AuAl2 (space group Fm-3m), fluorite-type structure, in shear on (001) along [110], other stresses relaxed
functional: r2SCAN
remark: not checked against measurements; approximate; only a few wavevectors were tested
Cauchy stress at the first lattice instability (elastic type): 7.75 GPa
critical engineering shear strain γ_c for the first lattice instability: 13.7 %

TiAl₃ (space group I4/mmm), D022 structure, shear on the (001) plane in the [110] direction, remaining stresses relaxed to zero
functional: r2SCAN
remark: not checked against measurements; approximate; only a few wavevectors were tested
Cauchy stress at the first lattice instability (soft-phonon type): 16.4 GPa
critical engineering shear strain γ_c for the first lattice instability: 20.5 %

RuO₂ (space group P4₂/mnm), rutile-type, tension parallel to [100] (other stress components fully relaxed)
functional: r2SCAN
remark: not checked against measurements; run without spin, though a magnetic state lies lower at the highest stress; approximate; only a few wavevectors were tested
Cauchy stress at the first lattice instability (soft-phonon type): 27.8 GPa
nominal tensile strain at the onset of instability: 15.4 %

RuSi (space group Pm3̄m), compressive loading in the [100] direction, uniaxial stress state
functional: r2SCAN
remark: not checked against measurements; approximate; only a few wavevectors were tested
Cauchy stress at the first lattice instability (soft-phonon type): 81.9 GPa
compressive strain (L_0 − L)/L_0 at the first loss of stability: 11.8 %

BaZrO₃ (space group Pm3̄m), cubic perovskite, uniaxial tensile stress along [111], all other stress components zero
functional: r2SCAN
remark: not checked against measurements; approximate; only a few wavevectors were tested
Cauchy stress at the first lattice instability (soft-phonon type): 14.3 GPa
nominal tensile strain at the onset of instability: 6.9 %

Rh (space group Fm3̄m), (001)[110] shear loading, all other σ_ij = 0
functional: r2SCAN
remark: not checked against measurements; approximate; only a few wavevectors were tested
Cauchy stress at the first lattice instability (soft-phonon type): 19.8 GPa
critical engineering shear strain γ_c for the first lattice instability: 12.1 %

ZrN (space group Fm3̄m), (110)[001] shear loading, all other σ_ij = 0
functional: r2SCAN
remark: not checked against measurements; approximate; only a few wavevectors were tested
Cauchy stress at the first lattice instability (soft-phonon type): 47.6 GPa
critical engineering shear strain γ_c for the first lattice instability: 34.5 %

Sn (space group I4₁/amd), β-Sn structure, shear on the (110) plane in the [001] direction, all other stress components relaxed
functional: r2SCAN
remark: not checked against measurements; approximate; only a few wavevectors were tested
Cauchy stress at the first lattice instability (elastic type): 1.99 GPa
critical engineering shear strain γ_c for the first lattice instability: 8.6 %